Computed values

With PBEsol, we obtain for a neutral silver vacancy (site 2 of 3) in GaZn3Ag4Ba2 (P-4m2) (30-atom supercell, referenced to the pure elements) a formation energy of 0.62 eV.

Calculations on a freestanding sheet of ZrTeHI (R3m) (4-layer-thick film) with HISS (remark: doubtful) yield an E_vac − E_F of 2.50 eV.

Calculations on a sheet of HfTeSe4 (P2/m) (1 layer) with r²SCAN+D3(BJ) yield a direction-averaged hole mass m_h (harmonic mean) of 0.278 m₀.

With PBEsol, we obtain for the neutral nitrogen interstitial in In12AgMg3 (P4/mmm) (32 atoms/cell) a DOS within ~0.4 eV of E_F of 0.405 states/eV per atom.